Computed values

## PdAuSb2 (P-3m1)
r2SCAN+SOC results
E<sub>f</sub>: -0.23 eV atom⁻¹

## Rb<sub>6</sub>AsBi (P-6m2, no. 187)
DFT-PBEsol results
E<sub>f</sub>: -0.30 eV atom⁻¹